- monoclinic La₈AgCu₂(010) (space group C2/m), film thickness 7.7 Å: N12 WF 2.61 eV